Calculated properties

LDA predicts that a neutral silicon vacancy in stishovite (silica) (supercell size: 24 atoms) (remark: doubtful: the moment doesn't fit the electron count, so bands are partly filled on this k-mesh) has a total spin moment m_s of the cell of 2.981 Bohr magnetons and a largest local magnetic moment (spin contribution) of 0.426 Bohr magnetons.

PBEsol predicts that Li substituting for Be in BeZnSeTe (space group P3m1) (1 in 9) (remark: doubtful) has a total spin moment m_s of the cell of 0.442 Bohr magnetons and a largest local magnetic moment (spin contribution) of 0.043 Bohr magnetons.

PBEsol gives a neutral sodium antisite on the tantalum site in ordered NaTa0.5Nb0.5O3 (space group R-3) (supercell size: 40 atoms) a total spin moment m_s of the cell of 4 Bohr magnetons and a largest local magnetic moment (spin contribution) of 0.360 Bohr magnetons.

PBE predicts that germanium replacing gallium (next to 4 As) in ordered In0.5Ga0.5P0.5As0.5 (space group P3m1) (substitution level 1/9) (remark: doubtful) has a total spin moment m_s of the cell of 0.079 Bohr magnetons and a largest local magnetic moment (spin contribution) of 0.012 Bohr magnetons.